PBE+D3(BJ) gives the point defect V_W[0] (site 1 of 2) in MoSe8TaW2 (No. 25) (24-atom cell) an average DOS within approximately ±0.4 eV of the Fermi level of 0.273 states/eV per atom.
r2SCAN meta-GGA gives the point defect Ga_Al (site 2 of 3) in Al5Mo (No. 182) (1 in 30) an average DOS within approximately ±0.4 eV of the Fermi level of 0.189 states/eV per atom.
DFT-LDA predicts that a neutral Mn vacancy (12-fold site) in Mn6SnBi (P-6m2) (24-atom cell) has an average DOS within approximately ±0.4 eV of the Fermi level of 1.103 states/eV per atom, a spin polarization ratio near the Fermi energy of 9.98 %, a total spin moment per cell of 35.28 μ_B and a maximum local spin moment of 3.137 μ_B.
DFT (PBEsol) predicts that the point defect Ni_Si[0] (site 1 of 2) in CoNiSi2 (No. 31) (under -1.5% of biaxial strain in the (100) plane (on the ordered crystal's own axes), 32-atom cell) has an average DOS within approximately ±0.4 eV of the Fermi level of 0.503 states/eV per atom, a spin polarization ratio near the Fermi energy of -8.70 %, a total spin moment per cell of 1.265 μ_B and a maximum local spin moment of 0.492 μ_B.
DFT (PBE) gives the point defect H_i[0] in HfSi2Ti (No. 26) (32-atom cell) an average DOS within approximately ±0.4 eV of the Fermi level of 0.347 states/eV per atom.
PBE+D3(BJ) gives NbS2Se2W (No. 156) an average DOS within approximately ±0.4 eV of the Fermi level of 0.385 states/eV per atom.
DFT-LDA gives Co3Fe6Ni2Pd (No. 65) an average DOS within approximately ±0.4 eV of the Fermi level of 1.108 states/eV per atom, a spin polarization ratio near the Fermi energy of -26.99 % and a maximum local spin moment of 2.546 μ_B.
DFT (PBEsol) gives Mg substituting for Li in InLiO (P4/mmm) (under -1.5% of biaxial strain in the (001) plane (on the ordered crystal's own axes), 12.5% Mg) an average DOS within approximately ±0.4 eV of the Fermi level of 0.130 states/eV per atom.
DFT (PBE) gives Ti4Nb2C3N3 (Pm) an average DOS within approximately ±0.4 eV of the Fermi level of 0.347 states/eV per atom.
LAK predicts that BaSn3 (No. 194) has an average DOS within approximately ±0.4 eV of the Fermi level of 0.432 states/eV per atom.
WC gives the point defect Cd_In (next to 3 N) in AsGaIn3N3 (No. 6) (16.7% Cd) an average DOS within approximately ±0.4 eV of the Fermi level of 0.098 states/eV per atom.
DFT (PBEsol) gives MnRh2Pd2In (Pm) an average DOS within approximately ±0.4 eV of the Fermi level of 0.894 states/eV per atom, a spin polarization ratio near the Fermi energy of 25.36 % and a maximum local spin moment of 3.448 μ_B.
DFT-LDA gives Al5Mg (No. 10) an average DOS within approximately ±0.4 eV of the Fermi level of 0.388 states/eV per atom.
DFT (PBE) predicts that Ag substituting for Cu in IrCuAl4 (I422) (1 in 4) has an average DOS within approximately ±0.4 eV of the Fermi level of 0.428 states/eV per atom.
r2SCAN meta-GGA gives Cl substituting for O (next to 2 W) in WReO6 (P4/mmm) (16.7% Cl) an average DOS within approximately ±0.4 eV of the Fermi level of 0.401 states/eV per atom.
DFT-LDA gives CGe2Si (No. 31) an average DOS within approximately ±0.4 eV of the Fermi level of 0.259 states/eV per atom.
r²SCAN+rVV10 gives the point defect Ni_Co (site 2 of 2) in Co6TaW (No. 187) (16.7% Ni) an average DOS within approximately ±0.4 eV of the Fermi level of 0.612 states/eV per atom, a spin polarization ratio near the Fermi energy of -10.17 %, a total spin moment per cell of 3.084 μ_B and a maximum local spin moment of 0.896 μ_B.
DFT (PBE) predicts that the point defect V_N[0] (site 3 of 3) in CHfN3Ti3 (No. 160) (32-atom cell) has an average DOS within approximately ±0.4 eV of the Fermi level of 0.377 states/eV per atom.
r2SCAN meta-GGA predicts that the point defect V_Mo[0] (site 1 of 2) in Mo2P4TaW (No. 38) (24-atom cell) has an average DOS within approximately ±0.4 eV of the Fermi level of 0.327 states/eV per atom.
optB86b-vdW predicts that the point defect V_Ge[0] in Ca2GePd3 (No. 166) (24-atom cell) has an average DOS within approximately ±0.4 eV of the Fermi level of 0.390 states/eV per atom.
r²SCAN+rVV10 gives B2 AgF (remark: doubtful) an average DOS within approximately ±0.4 eV of the Fermi level of 0.070 states/eV per atom.
r2SCAN meta-GGA predicts that the point defect Sb_Nb (site 1 of 2) in CrN3NbW (No. 156) (25% Sb) has an average DOS within approximately ±0.4 eV of the Fermi level of 0.339 states/eV per atom, a spin polarization ratio near the Fermi energy of 4.34 %, a total spin moment per cell of 9.428 μ_B and a maximum local spin moment of 2.324 μ_B.
r2SCAN meta-GGA gives A15 GeMo3 (No. 223) an average DOS within approximately ±0.4 eV of the Fermi level of 0.471 states/eV per atom.
DFT-LDA predicts that the point defect Fe_Ir in IrSi4Ti3 (No. 6) (1 in 4) has an average DOS within approximately ±0.4 eV of the Fermi level of 0.557 states/eV per atom.